Formula; Space group; Functional; Computed E_g (direct) [eV]; measured
Ga2PAs; R3m; GGA-PBEsol; 0.951; GaP0.5As0.5 (alloy, F-43m): smallest direct gap 2.04 eV (polycrystal, 1e+17 carriers per cm³, 300 K, electroreflectance)